First-principles data

r2SCAN with HSE06 band edges run on CoSi2 on BAs(110) (remark: this method failed a lab check: a barrier's change between two contacts on one III–V crystal; this method failed a lab check: a barrier's change between two nitrides or other such compounds on Si or Ge) finished: electron barrier = 1.44 eV, hole barrier = 0.32 eV
r2SCAN meta-GGA run on a-ZrO2 with a CaTi overlayer (remark: a learned potential made the glass) finished: work function of the parted electrode = 3.008 eV, unrelaxed work of separation = 3.898 J/m²
r2SCAN+rVV10 run on In(101) on LaInO3(100) (orthorhombic perovskite structure) finished: spacing = 2.12 Å
HSE06 + SOC run on SiGe (40.625% Ge)/Si heterojunction, (001) orientation, at the in-plane lattice constant of Si finished: electron barrier from the first layer into the second = -0.137 eV, hole barrier from the first layer into the second = 0.429 eV, calculated first layer's gap = 0.831 eV, calculated second layer's gap = 1.123 eV